DFT results

Ni<sub>2</sub>WSb (Fm-3m) by GGA-PBE -> magnetic moment 0.3 Bohr magnetons per atom
Ti<sub>3</sub>Ru<sub>5</sub> (Im-3m) by r²SCAN -> magnetic moment 0.3 Bohr magnetons per atom
cubic ferric fluoride (Pm-3m), biaxially strained by -0.8% in the (001) plane by GGA-PBEsol -> magnetic moment 1.2 Bohr magnetons per atom
CoNi<sub>2</sub>AgAl<sub>4</sub> (Pmmm) by GGA-PBE -> magnetic moment 0.1 Bohr magnetons per atom
Co<sub>9</sub>Al<sub>2</sub>Ge (P-3m1) by GGA-PBE -> magnetic moment 0.9 Bohr magnetons per atom
CoFe (Pm-3m) by LAK -> magnetic moment 2.4 Bohr magnetons per atom [experiment: saturation moment per atom = 2.35 μB (CuZn type, 0 K, ordered state)]
RuNi (P4/mmm), at the lattice parameters of RuIr by PW91 -> magnetic moment 0.0 Bohr magnetons per atom
IrNi<sub>2</sub>Cu (P4/mmm) by GGA-PBEsol -> magnetic moment 0.3 Bohr magnetons per atom